Cu7Nb (Fm-3m, #225), -1.6% biaxial strain in the (001) plane
functional: SevenNet-0 (machine-learned potential)
total energy per atom referenced to zero strain: 1.652 meV atom⁻¹
average in-plane stress (tensile positive): -1.340 GPa

AlCu4 (P213, #198), -1% biaxial strain in the (110) plane
functional: PBEsol
total energy per atom referenced to zero strain: 1.860 meV atom⁻¹
average in-plane stress (tensile positive): -2.340 GPa

germanium disulfide (GeS2) (I-42d, #122), +3% uniaxial strain along [001], other dimensions held
functional: PBEsol
total energy per atom referenced to zero strain: 2.612 meV atom⁻¹
longitudinal stress in uniaxial tension (+) or compression (−): 1.179 GPa

ordered Si0.5Ge0.5 (P-4m2, #115), +0.5% biaxial strain in the (100) plane
functional: GFN1-xTB (tight binding)
total energy per atom referenced to zero strain: 0.528 meV atom⁻¹
average in-plane stress (tensile positive): 0.727 GPa

Al3CoNi2Ru2 (R3m, #160), +2% uniaxial strain along [1-100]
functional: PET-OMat-S (machine-learned potential)
total energy per atom referenced to zero strain: 2.751 meV atom⁻¹
longitudinal stress in uniaxial tension (+) or compression (−): 3.365 GPa

GeI3 (R-3, #148), -3% biaxial strain in the (10-10) plane
functional: PBEsol+D3
total energy per atom referenced to zero strain: 6.422 meV atom⁻¹
average in-plane stress (tensile positive): -0.948 GPa

Cs2ScI5 (P4/mmm), +1.5% uniaxial strain along [001], other dimensions held
functional: PBEsol
total energy per atom referenced to zero strain: 1.034 meV atom⁻¹
longitudinal stress in uniaxial tension (+) or compression (−): 0.480 GPa

ordered TaW0.8Mo0.2 (P4/mmm, #123), +3% uniaxial strain along [110], other dimensions held
functional: PET-MAD-S 1.6 (machine-learned potential)
total energy per atom referenced to zero strain: 11.66 meV atom⁻¹
longitudinal stress in uniaxial tension (+) or compression (−): 7.333 GPa

CoFe4Ni15 (P4/mmm, #123), -2% uniaxial strain along [110]
functional: SevenNet-l3i5 (machine-learned potential)
total energy per atom referenced to zero strain: 3.439 meV atom⁻¹
longitudinal stress in uniaxial tension (+) or compression (−): -5.186 GPa

BaO8P2Si (C2/m, #12), -2.4% biaxial strain in the (001) plane, other dimensions held
functional: r2SCAN
total energy per atom referenced to zero strain: 15.83 meV atom⁻¹
average in-plane stress (tensile positive): -8.227 GPa

Si (Pm-3m), +1.5% biaxial strain in the (001) plane
functional: PET-MAD-S 1.6 (machine-learned potential)
total energy per atom referenced to zero strain: 5.659 meV atom⁻¹
average in-plane stress (tensile positive): 3.694 GPa

HfZrV6Ge4 (Amm2), +2.4% biaxial strain in the (001) plane, other dimensions held
functional: r2SCAN
total energy per atom referenced to zero strain: 19.42 meV atom⁻¹
average in-plane stress (tensile positive): 7.943 GPa